Computed values

Crystal & Space group & Theory & Result \\
\hline
MgZnSe2 & Pna21 & r2SCAN+rVV10 & enthalpy of formation -1.13 eV atom⁻¹ \\
InAlS3 & C2/m & HSE & calculated band gap Eg 2.21 eV \\
three-coordinated nitrogen in 6-nm-thick HfO2 on top of 1.28-nm-thick SiO2 & - & GGA-PBEsol & SiO2-equivalent thickness 2.64 nm \\
Ru2CsAs2 & I4/mmm & GGA-PBE & crystal density 6.49 g/cm^3; cohesive energy 4.42 eV atom⁻¹; electronic density of states at the Fermi level N(EF) 0.60 per eV per atom \\